{"formula": "CsCoF3", "sg": "C2/m", "xc": "r²SCAN+U", "magnetic moment per atom [μB/atom]": 0.00}
{"formula": "Ca2Sc3Ge4 (calcium scandium germanide)", "sg": "Pnma, orthorhombic", "xc": "r2SCAN", "Sc 3d orbital occupancy per atom": 1.8, "DOS-weighted average of E − EF over occupied Sc 3d states [eV]": -1.98, "Ge 4s orbital occupancy per atom": 1.5, "DOS-weighted average of E − EF over occupied Ge 4s states [eV]": -8.58, "Ge 4p orbital occupancy per atom": 3.5, "DOS-weighted average of E − EF over occupied Ge 4p states [eV]": -2.38}
{"formula": "La2MgIr5B2 (lanthanum magnesium iridium boride)", "sg": "P4/mbm, tetragonal", "xc": "r2SCAN", "DOS at EF [per eV per atom]": 0.31}
{"formula": "Ti2MnCo3 intermetallic", "sg": "P-3m1, trigonal", "xc": "r2SCAN", "E_form [eV per atom]": -0.40}
{"formula": "CsIClF", "sg": "R3m, rhombohedral", "xc": "r²SCAN+rVV10", "E_form [eV per atom]": -1.68}
{"formula": "CaCu3Zn2 intermetallic", "sg": "P6/mmm, hexagonal", "xc": "r2SCAN", "Ca 3d partial density of states at the Fermi level per eV per Ca atom": 0.36, "Cu 3d partial density of states at the Fermi level per eV per Cu atom": 0.088, "Zn 3d partial density of states at the Fermi level per eV per Zn atom": 0.009}
{"formula": "Sr2ZrIrO6 (strontium zirconium iridium oxide)", "sg": "P21/c, monoclinic", "xc": "HSE06", "computed bandgap [eV]": 1.07}
{"formula": "W2Rh intermetallic", "sg": "I4/mmm, tetragonal", "xc": "r2SCAN", "unscreened intraband plasma energy [eV]": 5.96, "minimum Drude plasma frequency over polarization directions [eV]": 5.55, "−ε′/ε″ (633 nm)": 0.01, "solar absorptance of an opaque sample [%]": 36, "luminous transmittance of a 10 nm thick film [%]": 12, "spectral width of the indefinite-permittivity range [eV]": 0.00}
{"formula": "Y5Rh4Zn", "sg": "P4/mmm", "xc": "r2SCAN", "reflectance dip wavelength [nm]": 470, "reflectance at the dip minimum [%]": 35}
{"formula": "K2Np3O8(SeO3)2", "sg": "P-1, triclinic", "xc": "r2SCAN", "hole effective mass along [1−1−1] [m0]": 36}
{"formula": "NiCu intermetallic", "sg": "Pmma, orthorhombic", "xc": "r2SCAN", "DOS at EF [per eV per atom]": 0.83}
{"formula": "Cu3Se2Cl2", "sg": "P2/m, monoclinic", "xc": "r2SCAN", "Cu 3d partial density of states at the Fermi level per eV per Cu atom": 0.44, "Se 4p partial density of states at the Fermi level per eV per Se atom": 0.43, "Cl 3p partial density of states at the Fermi level per eV per Cl atom": 0.18}
{"formula": "Hf2Ir5Pt intermetallic", "sg": "Pbam, orthorhombic", "xc": "r2SCAN", "average volume per atom [Å³ per atom]": 15.4}
{"formula": "ordered NiIn0.5Al0.5", "sg": "P63/mmc, hexagonal", "xc": "r2SCAN", "ρλ along the worst axis [×10⁻¹⁶ Ω m²]": 11.5}
{"formula": "Hf5Ge4 (hafnium germanide)", "sg": "P63/mcm, hexagonal", "xc": "r2SCAN", "ε2 at 0.5 eV excluding the intraband (Drude) term": 45, "ε2 at 0.75 eV excluding the intraband (Drude) term": 26, "ε2 at 1 eV excluding the intraband (Drude) term": 25, "ε2 at 1.25 eV excluding the intraband (Drude) term": 23, "ε2 at 1.5 eV excluding the intraband (Drude) term": 22, "ε2 at 2 eV excluding the intraband (Drude) term": 22}
{"formula": "La2MgRh4Si3 (lanthanum magnesium rhodium silicide)", "sg": "P-4m2, tetragonal", "xc": "r2SCAN", "bulk elastic modulus [GPa]": 136}
{"formula": "CuMg14FeO16 (copper magnesium iron oxide)", "sg": "P4/mmm, tetragonal", "xc": "r²SCAN+U", "current spin polarization [%]": 46}
{"formula": "Ag8ZnGa2", "sg": "C2/m", "xc": "r2SCAN", "reflectance at 450 nm [%]": 70, "reflectance at 550 nm [%]": 76, "reflectance at 633 nm [%]": 78, "reflectance at 650 nm [%]": 79}
{"formula": "Gd2W2O9", "sg": "Pbcn", "xc": "r²SCAN shifted to the HSE06 gap", "direct absorption onset at α = 1 μm⁻¹ [eV]": 4.16, "computed E_onset − Eg [eV]": 0.41, "direct absorption onset at α = 10 μm⁻¹ [eV]": 4.99, "direct-transition absorption coefficient α(589 nm) [per μm]": 0.00, "limiting efficiency of a 0.5-micrometre-thick solar cell based on the direct absorption spectrum [%]": 0.0}
{"formula": "CaAg2Au4Ga intermetallic", "sg": "R-3m, rhombohedral", "xc": "r2SCAN", "plasma energy ħω_p [eV]": 5.77, "Fermi-surface rms average of vF [×10⁵ m/s]": 9.63, "resistivity–mean free path product (ρλ) [×10⁻¹⁶ Ω m²]": 14.8, "smallest intraband plasma frequency [eV]": 4.63, "max. plasma freq. [eV]": 6.26, "resistivity–mean free path product along the best axis [×10⁻¹⁶ Ω m²]": 13.0}
{"formula": "MgRh2Si (magnesium rhodium silicide)", "sg": "P4/mmm, tetragonal", "xc": "r2SCAN", "ε2 at 0.5 eV excluding the intraband (Drude) term": 19, "ε2 at 0.75 eV excluding the intraband (Drude) term": 17, "ε2 at 1 eV excluding the intraband (Drude) term": 19, "ε2 at 1.25 eV excluding the intraband (Drude) term": 25, "ε2 at 1.5 eV excluding the intraband (Drude) term": 21, "ε2 at 2 eV excluding the intraband (Drude) term": 16}
{"formula": "LaAc3Al4O12 (lanthanum actinium aluminum oxide)", "sg": "R-3m, rhombohedral", "xc": "r²SCAN shifted to the HSE06 gap", "direct absorption onset at α = 1 μm⁻¹ [eV]": 5.84, "computed E_onset − Eg [eV]": 0.48, "direct absorption onset at α = 10 μm⁻¹ [eV]": 6.84, "direct-transition absorption coefficient α(589 nm) [per μm]": 0.00, "limiting efficiency of a 0.5-micrometre-thick solar cell based on the direct absorption spectrum [%]": 0.0}
{"formula": "Ba2Mg3Ag2 intermetallic", "sg": "C2/m, monoclinic", "xc": "r2SCAN", "ε2 at 0.5 eV excluding the intraband (Drude) term": 70, "ε2 at 0.75 eV excluding the intraband (Drude) term": 58, "ε2 at 1 eV excluding the intraband (Drude) term": 37, "ε2 at 1.25 eV excluding the intraband (Drude) term": 25, "ε2 at 1.5 eV excluding the intraband (Drude) term": 18, "ε2 at 2 eV excluding the intraband (Drude) term": 11}
{"formula": "Ca3Mg5Si8O24", "sg": "P1", "xc": "r2SCAN", "effective mass mn* for electrons 12° away from the a axis [m0]": 0.46, "electron effective mass at 10° from the normal to the ac plane [m0]": 0.49, "electron effective mass in a direction tilted 4 degrees from the c axis [m0]": 0.55}